Computed values

HfTiNi2(010) surface (P21/m), 9.9 Å thick layer by MS1 => WF 4.05 eV